Al9 Ni2 Pt3 Ti1 (R3, #146) was studied in SevenNet-l3i5 (machine-learned potential), where its volume equals 15.8 Å³/atom.
In2Al8N8SbAs (P-4) was studied in r²SCAN, where its volume equals 13.6 Å³/atom.
Within PET-MAD-S 1.6 (machine-learned potential), Cu4 Hf3 Si2 (P6̄2m, #189) is found to have a volume of 14.9 Å³/atom.
Within GGA-PBEsol, As2 Ba3 Bi1 Na3 (P6̄2m, #189) is found to have a volume of 31.2 Å³/atom.
Pt2 Se10 Zr3 (C2/m, #12) was studied in HSE06+D3, where its volume equals 24.6 Å³/atom.
Within PET-OMat-S (machine-learned potential), Mn2 Mo1 Si1 (C2/m, #12) is found to have a volume of 12.1 Å³/atom.
Cd4 S1 Se1 Te2 (Cm, #8) was studied in GGA-PBEsol, where its volume equals 30.2 Å³/atom.
Within GGA-PBEsol, Cs2Zn2STe2 (C2/m) is found to have a volume of 32.8 Å³/atom.
Within PET-OMat-S (machine-learned potential), tin carbide (P2/m, #10) is found to have a volume of 23.6 Å³/atom.
Within PET-OMat-S (machine-learned potential), Au1 Ga2 In1 La1 (Imm2, #44) is found to have a volume of 22.7 Å³/atom.
Within WC, Cs1 K1 Se4 Tl2 (I422, #97) is found to have a volume of 31.0 Å³/atom.
Ti5Mn4Ru (P4/mmm) was studied in PET-OMat-S (machine-learned potential), where its volume equals 13.6 Å³/atom.
Within PET-OMat-S (machine-learned potential), Ag5 Pd2 (C2/c, #15) is found to have a volume of 17.0 Å³/atom.
AuCoS2 (R-3m) was studied in GGA-PBEsol, where its volume equals 16.3 Å³/atom.
Within GGA-PBEsol, Ca6 O2 Si1 Sn1 (P4/mmm, #123) is found to have a volume of 21.0 Å³/atom.
F6 Ga1 Pd1 (P1̄, #2) was studied in GGA-PBEsol, where its volume equals 12.4 Å³/atom.